monoclinic Lu2Zr2O7 [No. 12]
functional: r2SCAN+rVV10
remark: doubtful: it includes the strain energy of another functional's geometry
heat of formation: -3.8 eV atom⁻¹

monoclinic SiTe2F5 [No. 12]
functional: DFT (r2SCAN)
remark: doubtful: it includes the strain energy of another functional's geometry
heat of formation: -2.4 eV atom⁻¹

tetragonal BaGaAlS4 [No. 125]
functional: rev-vdW-DF2
heat of formation: -1.5 eV atom⁻¹

orthorhombic YIrAl2 [No. 63]
functional: optB86b-vdW
remark: doubtful: it includes the strain energy of another functional's geometry
heat of formation: -0.9 eV atom⁻¹